Simulation summary

[DFT (LDA)] Cu3Sn4 intermetallic (C2/m, #12), under +3.38% shear between [100] and [010]: density of states N(E) averaged over approximately E_F ± 0.2 eV = 0.357 states/eV per atom, strain energy = 2.631 meV atom⁻¹, τ_shear = 1.254 GPa
[HSE06+D3(BJ)] SbS2 (C2/m, #12): calculated lowest direct band-gap energy E_dir = 1.822 eV
[DFT (LDA)] Tl2Cu6SeS3 (Cm): E_mix (ref. TlCu3Se2 and TlCu3S2, both C2/m) = 3.229 meV atom⁻¹
[PET-OMAD-S (machine-learned potential)] zinc-blende gallium nitride (F-43m, #216), under biaxial strain of +1.2% in the (110) plane: strain energy = 3.874 meV atom⁻¹, average in-plane stress (tensile positive) = 4.464 GPa
[DFT-PBEsol] MgTi5Al2 intermetallic (Cmmm, #65): V/N = 16.6 Å³/atom
[DFT (LDA)] cadmium diarsenide (CdAs2) (I4122, #98), ε = +1.6% along [001], all other strain components zero (remark: doubtful: the gap is so narrow that the bands may be crossed or inverted): calculated band-gap energy = 0.11 eV [experiment: unstrained CdAs2 (I4122): band gap 1.0 eV (298 K)]
[r²SCAN+SOC] SnTeSe (Pmn21, #31): V/N = 31.9 Å³/atom
[DFT-r2SCAN] In4Al3P6Sb (Cm), +3% shear strain between [001] and [010]: calculated lowest direct band-gap energy E_dir = 1.451 eV
[r²SCAN+SOC] ordered W0.25Mo0.75C (Pmm2, #25): calculated band-gap energy = 0.00 eV
[DFT-r2SCAN] ErMnIr4 intermetallic (F-43m, #216) (remark: not the ground state): E_form = -0.55 eV atom⁻¹
[PET-OMAD-S (machine-learned potential)] lead zinc telluride (PbZn4Te5) (Imm2, #44): V/N = 30.9 Å³/atom
[HSEsol+SOC] Ti2PtCuAl2 intermetallic (P-6m2, #187): density of states N(E) averaged over approximately E_F ± 0.2 eV = 0.560 states/eV per atom